Within LC-ωPBE-D3(BJ)/SMD//B3LYP-D4, H$_2$PO$_4$⁻-induced splitting of Si(OSiH$_3$)$_3$-OH (SiO$_2$ model cluster) at its Si–O bond under aqueous conditions (with 3 extra explicit water molecules and 1 M etchant, via an associative route) (remark: this method missed its lab check) is found to have a Gibbs energy of the reactant complex relative to the separated reactants (25 °C) of 12.1 kJ/mol, a Gibbs energy of the first transition state relative to the separated reactants (Si-O forms, 25 °C) of 46.1 kJ/mol, a Gibbs energy of the intermediate relative to the separated reactants (adduct, 25 °C) of 34.1 kJ/mol, a Gibbs energy of the second transition state relative to the separated reactants (Si-O breaks and H transfer, 25 °C) of 46.7 kJ/mol and a Gibbs energy of the product complex relative to the separated reactants (25 °C) of 8.0 kJ/mol.
the acid hydrolysis of the Si–C bond in Si(OH)$_3$-CH(SiH$_3$)$_2$ (a cluster model of SiC or SiCO) by H$_3$O⁺ in aqueous solution (reactants plus 3 explicit H2O, etchant conc. 1 M, dissociative mechanism) was studied in PBE0-D3(BJ)/SMD//B3LYP-D4 (remark: this method missed its lab check; probably too high, as the hydronium must stay beside the bond), where its Gibbs energy of the reactant complex relative to the separated reactants (25 °C) equals 21.6 kJ/mol, its Gibbs energy of the first transition state relative to the separated reactants (H transfer, 25 °C) equals 167.4 kJ/mol, its Gibbs energy of the first intermediate relative to the separated reactants (with the bond whole, 25 °C) equals 149.6 kJ/mol, its Gibbs energy of the second transition state relative to the separated reactants (Si-C breaks, 25 °C) equals 158.2 kJ/mol, its Gibbs energy of the second intermediate relative to the separated reactants (with the bond broken and nothing in its place, 25 °C) equals 118.0 kJ/mol and its Gibbs energy of the product complex relative to the separated reactants (25 °C) equals -40.6 kJ/mol.
Within PBE0-D3(BJ)/SMD//B3LYP-D4, the aqueous cleavage of the Si-N bond of Si(NH2)2(OH)-NHSiH3 (a cluster model of silicon nitride) by acetic acid (3 further explicit waters, etchant at 1 mol/L, associative path) (remark: this method missed its lab check) is found to have a Gibbs energy of the reactant complex relative to the separated reactants (25 °C) of -3.7 kJ/mol, a Gibbs energy of the first transition state relative to the separated reactants (Si-O forms, 25 °C) of 37.5 kJ/mol, a Gibbs energy of the first intermediate relative to the separated reactants (adduct, 25 °C) of 4.8 kJ/mol, a Gibbs energy of the second transition state relative to the separated reactants (H transfer, 25 °C) of 12.9 kJ/mol, a Gibbs energy of the second intermediate relative to the separated reactants (adduct, 25 °C) of -11.1 kJ/mol and a Gibbs energy of the third intermediate relative to the separated reactants (adduct, 25 °C) of -44.8 kJ/mol.
Within ωB97M-V/SMD//B3LYP-D4, Si-O bond breaking by F⁻(aq) in SiO$_2$ modeled as a Si(OH)$_3$-OSiF$_3$ cluster (with 3 extra explicit water molecules and 1 M etchant, via an associative route) (remark: this method missed its lab check) is found to have a Gibbs energy of the reactant complex relative to the separated reactants (25 °C) of 8.2 kJ/mol, a Gibbs energy of the first transition state relative to the separated reactants (Si-F forms, 25 °C) of 24.4 kJ/mol, a Gibbs energy of the intermediate relative to the separated reactants (adduct, 25 °C) of -2.4 kJ/mol, a Gibbs energy of the second transition state relative to the separated reactants (Si-O breaks, 25 °C) of 21.9 kJ/mol and a Gibbs energy of the product complex relative to the separated reactants (25 °C) of -9.7 kJ/mol.
Within PBE0-D3(BJ)/SMD//B3LYP-D4, the aqueous cleavage of the Si-O bond of SiF3-OSi(NH2)3 (a cluster model of silicon oxynitride) by HF with H3O⁺ (3 further explicit waters, etchant at 1 mol/L, its parts already together, associative path) (remark: this method missed its lab check) is found to have a Gibbs energy of the reactant complex relative to the separated reactants (25 °C) of -20.3 kJ/mol, a Gibbs energy of the first transition state relative to the separated reactants (Si-F forms and H transfer, 25 °C) of -13.1 kJ/mol, a Gibbs energy of the first intermediate relative to the separated reactants (adduct, 25 °C) of -61.9 kJ/mol, a Gibbs energy of the second transition state relative to the separated reactants (Si-O forms, 25 °C) of -35.1 kJ/mol, a Gibbs energy of the second intermediate relative to the separated reactants (adduct, 25 °C) of -64.2 kJ/mol and a Gibbs energy of the third intermediate relative to the separated reactants (adduct, 25 °C) of -33.7 kJ/mol.
Within r2SCAN-D4/SMD//B3LYP-D4, the aqueous etch step in which H2O, aided by the F⁻ ion, breaks the Ge-Si bond of the SiGe model cluster Ge(SiH$_3$)(OH)$_2$-SiH$_3$ (with 3 extra explicit water molecules and 1 M etchant, via an associative route) (remark: this method missed its lab check) is found to have a Gibbs energy of the reactant complex relative to the separated reactants (25 °C) of 9.3 kJ/mol, a Gibbs energy of the first transition state relative to the separated reactants (Ge-O forms and 3 H transfers, 25 °C) of 66.4 kJ/mol, a Gibbs energy of the first intermediate relative to the separated reactants (adduct, 25 °C) of 65.2 kJ/mol, a Gibbs energy of the second transition state relative to the separated reactants (Ge-Si breaks, 25 °C) of 125.1 kJ/mol, a Gibbs energy of the second intermediate relative to the separated reactants (with the bond broken and a new group on the center, 25 °C) of 119.1 kJ/mol and a Gibbs energy of the product complex relative to the separated reactants (25 °C) of -12.6 kJ/mol.
the aqueous cleavage of the Si-C bond of Si(OH)2F-CH3 (a cluster model of a low-k organosilicate) by water (3 further explicit waters, in pure water, direct path with no adduct) was studied in r2SCAN-D4/SMD//B3LYP-D4 (remark: this method missed its lab check), where its Gibbs energy of the reactant complex relative to the separated reactants (25 °C) equals 2.3 kJ/mol, its Gibbs energy of the transition state relative to the separated reactants (Si-O forms, Si-C breaks and 3 H transfers, 25 °C) equals 163.1 kJ/mol and its Gibbs energy of the product complex relative to the separated reactants (25 °C) equals -82.2 kJ/mol.
Within LC-ωPBE-D3(BJ)/SMD//B3LYP-D4, HO$_2$⁻ oxidation of the silicon–hydrogen bond of Si(OH)$_2$F-H in aqueous medium (stepwise oxidative pathway, 1 M etchant, 3 added explicit waters) (remark: this method missed its lab check) is found to have a Gibbs energy of the reactant complex relative to the separated reactants (25 °C) of -23.1 kJ/mol, a Gibbs energy of the first transition state relative to the separated reactants (Si-O forms, 25 °C) of 15.5 kJ/mol, a Gibbs energy of the intermediate relative to the separated reactants (adduct, 25 °C) of -21.1 kJ/mol, a Gibbs energy of the second transition state relative to the separated reactants (H-O forms, Si-H breaks and O-O breaks, 25 °C) of 66.2 kJ/mol and a Gibbs energy of the product complex relative to the separated reactants (25 °C) of -464.3 kJ/mol.
Within LC-ωPBE-D3(BJ)/SMD//B3LYP-D4, aqueous Ga-Sb scission with HCl as the etching species (Ga(OH)$_2$(H$_2$O)-SbH$_2$ cluster for GaSb) (pathway with the new ligand coordinating to the metal first, 3 additional explicit waters, preformed etchant complex at 1 mol/L) (remark: this method missed its lab check; includes the metal's uptake of water; the metal may hold too few waters) is found to have a Gibbs energy of the reactant complex relative to the separated reactants (25 °C) of -28.0 kJ/mol, a Gibbs energy of the first transition state relative to the separated reactants (Ga-Cl forms, 25 °C) of -9.7 kJ/mol, a Gibbs energy of the first intermediate relative to the separated reactants (with the bond whole and a new group other than water on the metal, 25 °C) of -52.8 kJ/mol, a Gibbs energy of the second transition state relative to the separated reactants (2 H transfers, 25 °C) of 32.7 kJ/mol, a Gibbs energy of the second intermediate relative to the separated reactants (with the bond whole and a new group other than water on the metal, 25 °C) of -6.2 kJ/mol and a Gibbs energy of the third transition state relative to the separated reactants (Ga-O forms and Ga-Sb breaks, 25 °C) of 5.4 kJ/mol.
the aqueous cleavage of the Si-O bond of Si(CH3)2(CH2OC(O)(C(CH3)(=CH2)))-OCH2CH3 by OH⁻ (with 3 extra explicit water molecules and 1 M etchant, via an associative route) was studied in LC-ωPBE-D3(BJ)/SMD//B3LYP-D4 (remark: this method missed its lab check), where its Gibbs energy of the reactant complex relative to the separated reactants (25 °C) equals 35.1 kJ/mol, its Gibbs energy of the first transition state relative to the separated reactants (Si-O forms and H transfer, 25 °C) equals 64.2 kJ/mol, its Gibbs energy of the intermediate relative to the separated reactants (adduct, 25 °C) equals 55.6 kJ/mol, its Gibbs energy of the second transition state relative to the separated reactants (Si-O breaks, 25 °C) equals 66.7 kJ/mol and its Gibbs energy of the product complex relative to the separated reactants (25 °C) equals 3.0 kJ/mol.
Within r2SCAN-D4/SMD//B3LYP-D4, the aqueous cleavage of the Sn-O bond of Sn(OH)3-OSn(OH)3 (a cluster model of SnO2) by water (1 further explicit water, in pure water, hydrolysis) (remark: this method missed its lab check; includes the metal's uptake of water; the metal may hold too few waters; forms with a further bridge, which can be much lower, were left out) is found to have a Gibbs energy of the reactant complex relative to the separated reactants (25 °C) of -45.2 kJ/mol, a Gibbs energy of the transition state relative to the separated reactants (Sn-O breaks, 25 °C) of -11.8 kJ/mol and a Gibbs energy of the product complex relative to the separated reactants (25 °C) of -13.2 kJ/mol.
the aqueous cleavage of the Si-O bond of Si(CH3)3-OSi(OH)3 (a cluster model of a silylated oxide or low-k film) by H3PO4 (direct mechanism with no adduct intermediate, 3 additional explicit waters, etchant concentration 1 mol/L) was studied in PBE0-D3(BJ)/SMD//B3LYP-D4 (remark: this method missed its lab check), where its Gibbs energy of the reactant complex relative to the separated reactants (25 °C) equals 8.2 kJ/mol, its Gibbs energy of the transition state relative to the separated reactants (Si-O forms, Si-O breaks and H transfer, 25 °C) equals 107.2 kJ/mol and its Gibbs energy of the product complex relative to the separated reactants (25 °C) equals 6.9 kJ/mol.
the aqueous cleavage of the Si-Si bond of Si(OH)3-SiH3 (a cluster model of silicon) by HF2⁻ with NH4⁺ (3 further explicit waters, etchant at 1 mol/L, its parts already together, associative path) was studied in ωB97M-V/SMD//B3LYP-D4 (remark: this method missed its lab check), where its Gibbs energy of the reactant complex relative to the separated reactants (25 °C) equals 12.3 kJ/mol, its Gibbs energy of the first transition state relative to the separated reactants (Si-F forms, 25 °C) equals 42.4 kJ/mol, its Gibbs energy of the first intermediate relative to the separated reactants (adduct, 25 °C) equals 30.2 kJ/mol, its Gibbs energy of the second transition state relative to the separated reactants (Si-Si breaks, 25 °C) equals 61.2 kJ/mol, its Gibbs energy of the second intermediate relative to the separated reactants (with the bond broken and a new group on the center, 25 °C) equals 43.1 kJ/mol and its Gibbs energy of the third transition state relative to the separated reactants (Si-F forms and H transfer, 25 °C) equals 73.9 kJ/mol.
Within ωB97M-V/C-PCM//B3LYP-D4, the hydrolytic cleavage by H$_3$O⁺(aq) of the Si–O bond in Si(NHSiH$_3$)(OSiH$_3$)(OH)-OSiH$_3$ (a molecular model of SiO_xN_y) (with 3 extra explicit water molecules and 1 M etchant, via an associative route) (remark: this method missed its lab check) is found to have a Gibbs energy of the reactant complex relative to the separated reactants (25 °C) of 24.9 kJ/mol, a Gibbs energy of the first transition state relative to the separated reactants (Si-O forms, 25 °C) of 43.0 kJ/mol, a Gibbs energy of the first intermediate relative to the separated reactants (adduct, 25 °C) of 31.4 kJ/mol, a Gibbs energy of the second intermediate relative to the separated reactants (adduct, 25 °C) of 51.0 kJ/mol, a Gibbs energy of the third transition state relative to the separated reactants (H transfer, 25 °C) of 51.9 kJ/mol and a Gibbs energy of the third intermediate relative to the separated reactants (adduct, 25 °C) of 41.4 kJ/mol.
Within r2SCAN-D4/SMD//B3LYP-D4, cleavage of the Si–O bond in Si(CH$_3$)(OH)$_2$-OSiH$_3$, a molecular model of low-k organosilicate glass, by the F⁻ ion in water (with 3 extra explicit water molecules and 1 M etchant, via an associative route) (remark: this method missed its lab check) is found to have a Gibbs energy of the reactant complex relative to the separated reactants (25 °C) of 9.0 kJ/mol, a Gibbs energy of the first transition state relative to the separated reactants (Si-F forms, 25 °C) of 56.4 kJ/mol, a Gibbs energy of the intermediate relative to the separated reactants (adduct, 25 °C) of 38.8 kJ/mol, a Gibbs energy of the second transition state relative to the separated reactants (Si-O breaks, 25 °C) of 56.5 kJ/mol and a Gibbs energy of the product complex relative to the separated reactants (25 °C) of 17.8 kJ/mol.
aqueous Si-O scission with HF as the etching species (Si(OSiH$_3$)$_2$Cl-OSiH$_3$ cluster for SiO$_2$) (with 3 extra explicit water molecules and 1 M etchant, via an associative route) was studied in ωB97M-V/C-PCM//B3LYP-D4 (remark: this method missed its lab check), where its Gibbs energy of the reactant complex relative to the separated reactants (25 °C) equals 41.4 kJ/mol, its Gibbs energy of the first transition state relative to the separated reactants (Si-F forms and 2 H transfers, 25 °C) equals 61.1 kJ/mol, its Gibbs energy of the first intermediate relative to the separated reactants (adduct, 25 °C) equals 43.5 kJ/mol, its Gibbs energy of the second transition state relative to the separated reactants (H transfer, 25 °C) equals 47.7 kJ/mol, its Gibbs energy of the third transition state relative to the separated reactants (Si-O breaks, 25 °C) equals 51.9 kJ/mol and its Gibbs energy of the product complex relative to the separated reactants (25 °C) equals 42.4 kJ/mol.
the aqueous cleavage of the Ga-O bond of Ga(OH)F(H2O)-OGa(OH)2(H2O) (a cluster model of Ga2O3) by water (3 further explicit waters, in pure water, hydrolysis) was studied in ωB97M-V/SMD//B3LYP-D4 (remark: this method missed its lab check; includes the metal's uptake of water; the metal may hold too few waters; forms with a further bridge, which can be much lower, were left out), where its Gibbs energy of the reactant complex relative to the separated reactants (25 °C) equals -8.7 kJ/mol, its Gibbs energy of the transition state relative to the separated reactants (Ga-O breaks, 25 °C) equals 18.0 kJ/mol and its Gibbs energy of the product complex relative to the separated reactants (25 °C) equals 2.1 kJ/mol.
Within ωB97M-V/C-PCM//B3LYP-D4, OH⁻-induced splitting of WO$_2$(OH)-OWO$_2$OH (WO$_3$ model cluster) at its W–O bond under aqueous conditions (no further explicit waters, etchant at 1 mol/L, hydrolysis) (remark: this method missed its lab check; includes the metal's uptake of water; the metal may hold too few waters; with so few waters the separated reactants lie too high, so the etchant seems too reactive; forms with a further bridge, which can be much lower, were left out) is found to have a Gibbs energy of the reactant complex relative to the separated reactants (25 °C) of -185.9 kJ/mol, a Gibbs energy of the transition state relative to the separated reactants (W-O breaks, 25 °C) of -181.3 kJ/mol and a Gibbs energy of the product complex relative to the separated reactants (25 °C) of -162.7 kJ/mol.
Within PBE0-D3(BJ)/SMD//B3LYP-D4, the aqueous oxidation of the Si-Si bond of SiH2(OH)-SiH2BH3⁻ (a cluster model of boron-doped silicon) by H2O2 (stepwise oxidative pathway, 1 M etchant, 3 added explicit waters) (remark: this method missed its lab check) is found to have a Gibbs energy of the reactant complex relative to the separated reactants (25 °C) of 15.8 kJ/mol, a Gibbs energy of the first transition state relative to the separated reactants (Si-O forms and 3 H transfers, 25 °C) of 99.0 kJ/mol, a Gibbs energy of the intermediate relative to the separated reactants (adduct, 25 °C) of 95.2 kJ/mol, a Gibbs energy of the second transition state relative to the separated reactants (Si-O forms, Si-Si breaks, O-O breaks and 3 H transfers, 25 °C) of 110.0 kJ/mol and a Gibbs energy of the product complex relative to the separated reactants (25 °C) of -495.0 kJ/mol.
the wet-etch step in which H$_3$PO$_4$(aq) cleaves the Ga-O bond of Ga(OH)$_2$(H$_2$O)-OIn(OH)$_2$(H$_2$O) (a cluster standing in for IGZO, ITO or another oxide of In, Ga, Zn or Sn) (explicit solvation by 3 further H2O, 1 mol dm⁻³ etchant, mechanism in which the metal first coordinates the new ligand) was studied in PBE0-D3(BJ)/SMD//B3LYP-D4 (remark: this method missed its lab check; includes the metal's uptake of water; the metal may hold too few waters; forms with a further bridge, which can be much lower, were left out), where its Gibbs energy of the reactant complex relative to the separated reactants (25 °C) equals -64.0 kJ/mol, its Gibbs energy of the first transition state relative to the separated reactants (Ga-O forms and H transfer, 25 °C) equals -46.6 kJ/mol, its Gibbs energy of the intermediate relative to the separated reactants (with the bond whole and a new group other than water on the metal, 25 °C) equals -83.5 kJ/mol, its Gibbs energy of the second transition state relative to the separated reactants (Ga-O breaks, 25 °C) equals -32.4 kJ/mol and its Gibbs energy of the product complex relative to the separated reactants (25 °C) equals -69.4 kJ/mol.
Within PBE0-D3(BJ)/SMD//B3LYP-D4, the rupture of the silicon–silicon bond in a SiH(SiH$_3$)$_2$-SiH$_3$ cluster representing silicon by HO$_2$⁻ in aqueous medium without loss of the oxygen–oxygen bond (with 3 extra explicit water molecules and 1 M etchant, via an associative route) (remark: this method missed its lab check) is found to have a Gibbs energy of the reactant complex relative to the separated reactants (25 °C) of 29.6 kJ/mol, a Gibbs energy of the first transition state relative to the separated reactants (Si-O forms, 25 °C) of 40.6 kJ/mol, a Gibbs energy of the intermediate relative to the separated reactants (adduct, 25 °C) of 31.7 kJ/mol, a Gibbs energy of the second transition state relative to the separated reactants (Si-Si breaks and H transfer, 25 °C) of 83.2 kJ/mol and a Gibbs energy of the product complex relative to the separated reactants (25 °C) of -15.3 kJ/mol.
Within r2SCAN-D4/SMD//B3LYP-D4, Si-Sn bond breaking by F⁻(aq) in SiGeSn modeled as a Si(OH)$_3$-SnH$_3$ cluster (with 3 extra explicit water molecules and 1 M etchant, via an associative route) (remark: this method missed its lab check) is found to have a Gibbs energy of the reactant complex relative to the separated reactants (25 °C) of 5.7 kJ/mol, a Gibbs energy of the first transition state relative to the separated reactants (Si-F forms, 25 °C) of 29.7 kJ/mol, a Gibbs energy of the first intermediate relative to the separated reactants (adduct, 25 °C) of 10.8 kJ/mol, a Gibbs energy of the second intermediate relative to the separated reactants (with the bond broken and a new group on the center, 25 °C) of -51.2 kJ/mol, a Gibbs energy of the third transition state relative to the separated reactants (H transfer, 25 °C) of -15.5 kJ/mol and a Gibbs energy of the product complex relative to the separated reactants (25 °C) of -65.7 kJ/mol.
Si-O bond breaking by F⁻(aq) in SiO$_2$ modeled as a Si(OH)$_2$F-OSiH$_3$ cluster (with 3 extra explicit water molecules and 1 M etchant, via an associative route) was studied in ωB97M-V/C-PCM//B3LYP-D4 (remark: this method missed its lab check), where its Gibbs energy of the reactant complex relative to the separated reactants (25 °C) equals 2.9 kJ/mol, its Gibbs energy of the first transition state relative to the separated reactants (Si-F forms, 25 °C) equals 17.1 kJ/mol, its Gibbs energy of the intermediate relative to the separated reactants (adduct, 25 °C) equals -0.9 kJ/mol, its Gibbs energy of the second transition state relative to the separated reactants (Si-O breaks, 25 °C) equals 50.4 kJ/mol and its Gibbs energy of the product complex relative to the separated reactants (25 °C) equals 5.4 kJ/mol.
Within PBE0-D3(BJ)/SMD//B3LYP-D4, the aqueous reaction in which the HO$_2$⁻ anion oxidizes the silicon–germanium bond of the SiGe model cluster SiF$_3$-GeH$_3$ (stepwise oxidative pathway, 1 M etchant, 3 added explicit waters) (remark: this method missed its lab check) is found to have a Gibbs energy of the reactant complex relative to the separated reactants (25 °C) of 24.1 kJ/mol, a Gibbs energy of the intermediate relative to the separated reactants (adduct, 25 °C) of -49.7 kJ/mol, a Gibbs energy of the second transition state relative to the separated reactants (Ge-O forms, Si-Ge breaks, O-O breaks and H transfer, 25 °C) of -23.4 kJ/mol and a Gibbs energy of the product complex relative to the separated reactants (25 °C) of -503.6 kJ/mol.
Within ωB97M-V/C-PCM//B3LYP-D4, the aqueous reaction of water with the Sc$_2$O$_3$ model cluster Sc(OH)F(H$_2$O)-OSc(OH)$_2$(H$_2$O) that breaks the Sc–O bond (pure-water hydrolysis, 3 explicit water molecules added) (remark: this method missed its lab check; includes the metal's uptake of water; the metal may hold too few waters; forms with a further bridge, which can be much lower, were left out) is found to have a Gibbs energy of the reactant complex relative to the separated reactants (25 °C) of -73.9 kJ/mol, a Gibbs energy of the transition state relative to the separated reactants (Sc-O breaks, 25 °C) of -19.0 kJ/mol and a Gibbs energy of the product complex relative to the separated reactants (25 °C) of -56.7 kJ/mol.
the aqueous cleavage of the Si-N bond of Si(NH2)3-NHSi(CH3)3 (a cluster model of SiCN) by water (3 further explicit waters, in pure water, associative path) was studied in ωB97M-V/C-PCM//B3LYP-D4 (remark: this method missed its lab check), where its Gibbs energy of the reactant complex relative to the separated reactants (25 °C) equals 21.6 kJ/mol, its Gibbs energy of the first transition state relative to the separated reactants (Si-O forms, 25 °C) equals 86.4 kJ/mol, its Gibbs energy of the first intermediate relative to the separated reactants (adduct, 25 °C) equals 9.2 kJ/mol, its Gibbs energy of the second transition state relative to the separated reactants (H transfer, 25 °C) equals 44.8 kJ/mol, its Gibbs energy of the second intermediate relative to the separated reactants (adduct, 25 °C) equals 41.6 kJ/mol and its Gibbs energy of the third transition state relative to the separated reactants (H transfer, 25 °C) equals 39.6 kJ/mol.
the aqueous cleavage of the Ge-Ge bond of GeH(OH)2-GeH3 (a cluster model of germanium) by HF (3 further explicit waters, etchant at 1 mol/L, associative path) was studied in r2SCAN-D4/SMD//B3LYP-D4 (remark: this method missed its lab check), where its Gibbs energy of the reactant complex relative to the separated reactants (25 °C) equals 15.0 kJ/mol, its Gibbs energy of the first intermediate relative to the separated reactants (adduct, 25 °C) equals 50.4 kJ/mol, its Gibbs energy of the second transition state relative to the separated reactants (Ge-Ge breaks, 25 °C) equals 133.4 kJ/mol, its Gibbs energy of the second intermediate relative to the separated reactants (with the bond broken and a new group on the center, 25 °C) equals 123.5 kJ/mol and its Gibbs energy of the product complex relative to the separated reactants (25 °C) equals 1.1 kJ/mol.
Within LC-ωPBE-D3(BJ)/SMD//B3LYP-D4, the GeH(GeH$_3$)$_2$-GeH$_3$ + HO$_2$⁻ reaction (aqueous Ge-Ge oxidation, cluster model of Ge) (extra explicit H2O: 3, etchant: 1 mol/L, mechanism: one-step oxidation) (remark: this method missed its lab check) is found to have a Gibbs energy of the reactant complex relative to the separated reactants (25 °C) of 13.8 kJ/mol, a Gibbs energy of the transition state relative to the separated reactants (2 Ge-O bonds form, Ge-Ge breaks and O-O breaks, 25 °C) of 150.8 kJ/mol and a Gibbs energy of the product complex relative to the separated reactants (25 °C) of -313.0 kJ/mol.
Ge-Ge scission by H$_2$F$_3$⁻(aq) (Ge model cluster: Ge(GeH$_3$)(OH)$_2$-GeH$_3$) (with 3 extra explicit water molecules and 1 M etchant, via an associative route) was studied in PBE0-D3(BJ)/SMD//B3LYP-D4 (remark: this method missed its lab check), where its Gibbs energy of the reactant complex relative to the separated reactants (25 °C) equals 22.1 kJ/mol, its Gibbs energy of the first transition state relative to the separated reactants (Ge-F forms, 25 °C) equals 54.1 kJ/mol, its Gibbs energy of the first intermediate relative to the separated reactants (adduct, 25 °C) equals 48.0 kJ/mol, its Gibbs energy of the second transition state relative to the separated reactants (Ge-Ge breaks, 25 °C) equals 118.0 kJ/mol, its Gibbs energy of the second intermediate relative to the separated reactants (with the bond broken and a new group on the center, 25 °C) equals 110.4 kJ/mol and its Gibbs energy of the third transition state relative to the separated reactants (2 H transfers, 25 °C) equals 115.9 kJ/mol.
the aqueous cleavage of the Si-O bond of SiF2-O in the ring SiF2O(SiH2O)3 (a cluster model of SiO2) by acid hydrolysis with H3O⁺ (with 3 extra explicit water molecules and 1 M etchant, via an associative route) was studied in PBE0-D3(BJ)/SMD//B3LYP-D4 (remark: this method missed its lab check; probably too high, as the hydronium must stay beside the bond), where its Gibbs energy of the reactant complex relative to the separated reactants (25 °C) equals 39.1 kJ/mol, its Gibbs energy of the first transition state relative to the separated reactants (Si-O forms, 25 °C) equals 78.1 kJ/mol, its Gibbs energy of the first intermediate relative to the separated reactants (adduct, 25 °C) equals 70.8 kJ/mol, its Gibbs energy of the second transition state relative to the separated reactants (H transfer, 25 °C) equals 79.9 kJ/mol, its Gibbs energy of the second intermediate relative to the separated reactants (adduct, 25 °C) equals 73.5 kJ/mol and its Gibbs energy of the third transition state relative to the separated reactants (H transfer, 25 °C) equals 76.6 kJ/mol.
the aqueous cleavage of the Si-Si bond of SiH(OH)-SiH2 in the ring SiH(OH)(SiH2)4 (a cluster model of amorphous silicon) by HF2⁻ (3 further explicit waters, etchant at 1 mol/L, associative path) was studied in ωB97M-V/SMD//B3LYP-D4 (remark: this method missed its lab check), where its Gibbs energy of the reactant complex relative to the separated reactants (25 °C) equals 21.0 kJ/mol, its Gibbs energy of the first transition state relative to the separated reactants (Si-F forms, 25 °C) equals 44.7 kJ/mol, its Gibbs energy of the first intermediate relative to the separated reactants (adduct, 25 °C) equals 26.9 kJ/mol, its Gibbs energy of the second transition state relative to the separated reactants (Si-Si breaks, 25 °C) equals 47.7 kJ/mol, its Gibbs energy of the second intermediate relative to the separated reactants (with the bond broken and a new group on the center, 25 °C) equals 29.8 kJ/mol and its Gibbs energy of the third transition state relative to the separated reactants (2 H transfers, 25 °C) equals 42.8 kJ/mol.
the aqueous cleavage of the Si-Br bond of Si(SiH3)3-Br (a cluster model of silicon after a halogen's etch) by NH3 (3 further explicit waters, etchant at 1 mol/L, associative path) was studied in LC-ωPBE-D3(BJ)/SMD//B3LYP-D4 (remark: this method missed its lab check), where its Gibbs energy of the reactant complex relative to the separated reactants (25 °C) equals 26.5 kJ/mol, its Gibbs energy of the first transition state relative to the separated reactants (Si-N forms, 25 °C) equals 43.6 kJ/mol, its Gibbs energy of the intermediate relative to the separated reactants (adduct, 25 °C) equals -5.9 kJ/mol and its Gibbs energy of the product complex relative to the separated reactants (25 °C) equals 2.3 kJ/mol.